Calculated properties

NaAsS$_2$ (space group C2/c, monoclinic) / DFT-PBEsol / hole mass (harmonic mean over directions) 1.240 m_e / shear modulus (Hill average) 15.29 GPa / Young's modulus (Hill average) 38.36 GPa / Poisson's ratio (Hill average) 0.254 / longitudinal speed of sound in a polycrystal 3.875 km/s
In$_3$Ga$_2$P$_2$As$_3$ (space group C2, monoclinic) / WC (remark: doubtful: the gap is so narrow that the bands may be inverted) / hole mass (harmonic mean over directions) 0.059 m_e